Compound & Space group & Case & Method & Average DOS within approximately ±0.4 eV of the Fermi level [states/eV per atom] \\
\hline
Hf$_4$InGaN$_2$ (hafnium indium gallium nitride) & P-6m2 & O replacing N (ON), 1 of 8 replaced & r2SCAN meta-GGA & 0.331 \\
Nb$_2$W$_3$Si$_3$C$_8$ & P3m1 & In replacing Nb (InNb) (site 1 of 2), x_In = 25% & optB86b-vdW & 0.424 \\
Nb$_5$BSi$_3$ & P6$_3$/mcm & Ga replacing B (GaB), 1 of 4 replaced & DFT (PBEsol) & 0.463 \\
Hf$_2$Ti$_3$Al$_2$C$_3$ (hafnium titanium aluminum carbide) & R-3m & neutral vacancy on the Al sublattice (VAl), periodic cell with 40 atoms & r2SCAN+SOC & 0.375 \\